KRbSr2Cl6 (Cmmm) | PBE (remark: doubtful: the cell and its end members may not have kept one structure) | RbSrCl3–KSrCl3 mixing energy (P4/mbm endmembers as reference): 0.574 meV per atom